First-principles data

According to r2SCAN+rVV10, quasi-harmonic to first order, Ca$_2$HfO$_4$ (space group Pbam, orthorhombic) has a thermal expansion coefficient along the c axis at 300 K calculated with r2SCAN of 8.1 10⁻⁶/K.